Calculated properties

Task: estimate the HSE06 result for an O vacancy in amorphous Ga-Zn oxide (Ga:Zn = 5:1) (32 sampled sites that can trap electrons, Fermi level at the conduction band minimum) (remark: a learned potential made the glass; not checked against measurements).
Answer: site fraction with stable q = 0 94 % and site fraction with stable q = +2 6 %

Q: What does r2SCAN give for oxygen vacancy in amorphous In–Ga–Zn–O (In:Ga:Zn = 1:4:1) (n = 32 electron-trap sites, E<sub>F</sub> = E<sub>CBM</sub>) (remark: a learned potential made the glass; not checked against measurements)?
A: The site fraction with stable q = 0 is 50 % and the site fraction with stable q = +2 is 50 %.

Task: estimate the HISS result for an O vacancy in amorphous In-Ga-Zn oxide (In:Ga:Zn = 2:3:1) (32 sampled sites that can trap electrons, Fermi level at the conduction band minimum) (remark: a learned potential made the glass; not checked against measurements).
Answer: site fraction with stable q = 0 69 % and site fraction with stable q = +2 31 %

Task: estimate the DD-PBE0 result for oxygen vacancy in amorphous In–Ga–Zn–O (In:Ga:Zn = 4:2:3) (n = 23 electron-trap sites, E<sub>F</sub> = E<sub>CBM</sub>) (remark: a learned potential made the glass; not checked against measurements).
Answer: site fraction with stable q = 0 57 % and site fraction with stable q = +2 43 %